First-principles data

Task: estimate the r2SCAN result for La₂PtAg₃ in Pmm2.
Answer: interband ε2 at 3 eV 9.0 and interband ε2 at 5 eV 5.8

Task: estimate the r2SCAN result for Y5TiN6 in C2/m.
Answer: interband ε2 at 0.5 eV 11, interband ε2 at 0.75 eV 2.9, interband ε2 at 1 eV 1.1, interband ε2 at 1.25 eV 0.42, interband ε2 at 1.5 eV 0.24 and interband ε2 at 2 eV 1.5

Task: estimate the r2SCAN result for V₄Rh₄Ir₅ in I4/m.
Answer: interband ε2 at 3 eV 28 and interband ε2 at 5 eV 8.4

Q: What does r2SCAN give for CaLaPt₁₀Sb₂ in R3̄?
A: The interband ε2 at 0.5 eV is 62, the interband ε2 at 0.75 eV is 53, the interband ε2 at 1 eV is 46, the interband ε2 at 1.25 eV is 35, the interband ε2 at 1.5 eV is 32 and the interband ε2 at 2 eV is 26.

Task: estimate the r2SCAN result for Rh₃S₈ in R3̄.
Answer: interband ε2 at 3 eV 12 and interband ε2 at 5 eV 8.1

Task: estimate the r2SCAN result for Fe₂Ge in P6̄2m.
Answer: interband ε2 at 0.5 eV 47, interband ε2 at 0.75 eV 49, interband ε2 at 1 eV 49, interband ε2 at 1.25 eV 42, interband ε2 at 1.5 eV 37 and interband ε2 at 2 eV 23

Q: What does r2SCAN give for Nb₂Ru₅SiB₂ in P4/mbm?
A: The interband ε2 at 3 eV is 22 and the interband ε2 at 5 eV is 15.

Q: What does r2SCAN give for Ag₂Al₃ in R3̄m?
A: The interband ε2 at 3 eV is 13 and the interband ε2 at 5 eV is 2.8.